rev-vdW-DF2 gives the band of the O-H stretch of hydrogen-bonded OH bonded to Si (one mode per cell) at the reacting site after the step O-H* + Hf(OEt)4 → O-Hf(OEt)3* + EtOH on hydroxylated α-cristobalite SiO2(101) (single silanols, 4.9 OH/nm²) (cell area 1.6 nm²) (remark: not checked against measurements; the product may have lower forms) an absolute IR intensity A per cell (E-field perpendicular to the surface) of 130 km/mol.